RPBE on rescaled r2SCAN geometries run on Mo (Im-3m), W_Mo-N_i pair, cell with 108 lattice sites, defect–defect distance 3.93 Å, 1 bridging host atom, N 6-fold coordinated to Mo (remark: not checked against measurements) finished: binding energy (positive for attraction) = -0.027 eV